Computed values

| formula | symmetry | system | theory | change in volume [%] |
|---|---|---|---|---|
| copper zinc tin oxide (CuZnSn2O6) | R3 | pressurized to 16 GPa | DFT-PBE | -8.731 |
| Fe-Pt compound FePt3 | P4/mmm | pressurized to 1.5 GPa | DFT-PBEsol | -0.557 |
| B2NP | P-6m2 | pressurized to 4 GPa | r2SCAN+D3(BJ) | -9.800 |
| MgTiO3 (magnesium titanate) | P4mm | pressurized to 5 GPa | DFT (LDA) | -5.426 |
| cobalt nickel silicide (CoNi4Si10) | R-3m | pressurized to 9 GPa | DFT-PBEsol | -4.735 |
| HfSnSSe3 | P3m1 | pressurized to 4.5 GPa | PBE+D3(BJ) | -9.225 |
| AlB7N8 | P-6m2 | pressurized to 2 GPa | r2SCAN+D3(BJ) | -5.021 |
| Pt-Al compound Pt2Al3 | P-3m1 | pressurized to 10 GPa | DFT-r2SCAN | -5.096 |
| α-cesium antimony chloride | P321 | pressurized to 6 GPa | DFT-PBEsol | -20.17 |
| strontium aluminum zirconium oxide (SrAl2ZrO6) | P4/mmm | pressurized to 4 GPa | DFT-r2SCAN | -1.775 |
| ScBP2 | P-3m1 | pressurized to 7.5 GPa | DFT-r2SCAN | -5.935 |
| hafnium molybdenum nitride (HfMoN2) | P-6m2 | pressurized to 9 GPa | DFT-PBEsol | -2.677 |
| CaC2-type lanthanum dicarbide | - | pressurized to 2 GPa | DFT-PBE | -2.132 |
| Sc-Nb-Fe compound ScNbFe4 | P-6m2 | pressurized to 5 GPa | DFT-PBE | -3.105 |
| lanthanum scandium aluminum oxide (LaScAl2O6) | P4/mmm | pressurized to 5 GPa | DFT-PBE | -2.391 |
| ordered AlTe0.25Se0.25S0.5 | P3m1 | pressurized to 6 GPa | r2SCAN+D3(BJ) | -12.07 |
| ZrSiC2 | P3m1 | pressurized to 6 GPa | DFT-PBEsol | -3.322 |
| lanthanum yttrium gallium oxide (LaYGa2O6) | P4/mmm | pressurized to 6 GPa | DFT-PBE | -3.079 |
| TaWSe2Te2 | P-6m2 | pressurized to 6 GPa | rev-vdW-DF2 | -9.815 |
| CSi7 | P3m1 | pressurized to 6 GPa | DFT-PBEsol | -5.315 |
| AuCuGa2O4 | P-6m2 | at 9 GPa | DFT-PBEsol | -4.789 |
| Ga2PN | P-4m2 | pressurized to 8 GPa | DFT-PBE | -6.306 |
| In2Al4NSb5 | P3m1 | at 6 GPa | DFT-PBEsol | -9.277 |
| 3R-tungsten disulfide | R3m | pressurized to 1 GPa | PBE+D3(BJ) | -1.816 |